First-principles data

NiSi (space group Pnma), He trapped at a vacancy of Ni
functional: r2SCAN
remark: not checked against measurements
log10 of the vacancy concentration per host atom required to trap 50% of the He at 100 °C: -24.4
log10 of the vacancy concentration per host atom required to trap 50% of the He at 400 °C: -13.8
log10 of the vacancy concentration per host atom required to trap 50% of the He at 800 °C: -8.8

titanium disilicide (TiSi<sub>2</sub>) (space group Fddd, no. 70), one He atom captured by the Ti monovacancy
functional: RPBE on rescaled r2SCAN geometries
remark: not checked against measurements
log10 of the vacancy concentration per host atom required to trap 50% of the He at 100 °C: -36.7
log10 of the vacancy concentration per host atom required to trap 50% of the He at 400 °C: -20.2
log10 of the vacancy concentration per host atom required to trap 50% of the He at 800 °C: -12.5

Rh (space group Fm-3m), He trapped at a vacancy
functional: r2SCAN+rVV10 on rescaled r2SCAN geometries
remark: not checked against measurements
log10 of the vacancy concentration per host atom required to trap 50% of the He at 100 °C: -48.9
log10 of the vacancy concentration per host atom required to trap 50% of the He at 400 °C: -26.7
log10 of the vacancy concentration per host atom required to trap 50% of the He at 800 °C: -16.5